TiNiZn5 in P4/mmm, no. 123, +0.8% isotropic strain within the (001) plane
functional: r²SCAN
remark: doubtful
energy relative to the unstrained cell: 0.362 meV/atom

hexagonal FeGe in P6/mmm, no. 191, +2.4% strain applied along the [11-20] axis
functional: r²SCAN
remark: doubtful
energy relative to the unstrained cell: 5.157 meV/atom
uniaxial stress, positive in tension: 4.488 GPa

Cu2CdHfSe4 in I-42m, -0.5% uniaxial strain along [001]
functional: r²SCAN
energy relative to the unstrained cell: 0.086 meV/atom
uniaxial stress, positive in tension: -0.174 GPa

scheelite-type KTcO4 in I41/a, +0.8% biaxial strain in the (001) plane
functional: PBEsol
energy relative to the unstrained cell: 0.084 meV/atom
mean in-plane stress, positive in tension: 0.284 GPa

Ta2O5 in C2/m, no. 12, shear strain of +4.5% between the [001] and [010] directions
functional: PET-OMat-S (machine-learned potential)
energy relative to the unstrained cell: 2.689 meV/atom
shear stress: 1.022 GPa

Mg2GeSiO6 in Cc, no. 9, -1.2% strain applied along the [001] axis
functional: PBEsol
energy relative to the unstrained cell: 1.075 meV/atom
uniaxial stress, positive in tension: -2.465 GPa

In7GaSb8 in P-4m2, no. 115, +1.6% strain applied along the [110] axis
functional: LDA
energy relative to the unstrained cell: 1.027 meV/atom
uniaxial stress, positive in tension: 0.672 GPa

open-framework Si (Si24) in Cmcm, +1.12% shear strain between [010] and [100]
functional: r²SCAN
energy relative to the unstrained cell: 0.456 meV/atom
shear stress: 0.602 GPa

Ga2Al8P4Sb5As in C2, +2% biaxial strain in the (001) plane
functional: CHGNet 0.3.0 (machine-learned potential)
energy relative to the unstrained cell: 2.582 meV/atom
mean in-plane stress, positive in tension: 0.736 GPa

CrCo3 in I4/mmm, -0.5% biaxial strain in the (001) plane
functional: SevenNet-0 (machine-learned potential)
energy relative to the unstrained cell: 0.183 meV/atom
mean in-plane stress, positive in tension: -0.549 GPa

YNiSb in F-43m, no. 216, (001) plane strained biaxially by +1.6%, remaining dimensions unchanged
functional: PET-MAD-S 1.6 (machine-learned potential)
energy relative to the unstrained cell: 7.486 meV/atom
mean in-plane stress, positive in tension: 3.376 GPa

Pb3SnSe2Te2 in P4/mmm, no. 123, +1.5% strain applied along the [110] axis
functional: PET-OMat-S (machine-learned potential)
energy relative to the unstrained cell: 2.075 meV/atom
uniaxial stress, positive in tension: 1.346 GPa